DFT results

## Si(111), with one Cl on each top Si atom, O atom (in O2Ru; bonded to Ru) of reacted RuO4 (split into ClO2Ru (with Cl from the slab, on Si) and 2 × O (on Si)), coverage 0.87 per nm²
r2SCAN ΔSCF on r2SCAN+rVV10 geometries results
remark: not checked against measurements; other products may be lower
initial-state contribution to the oxygen 1s chemical shift from oxygen bonded to ruthenium in RuO<sub>4</sub> vapour: 0.23 eV